Calculated properties

* ZrAuGa (space group F-43m, cubic): DFT-HSE06 calculated minimum direct energy gap 1.01 eV
* AgHg3Ti3NbO12 (space group R-3, rhombohedral): DFT-HSE06 calculated minimum direct energy gap 3.35 eV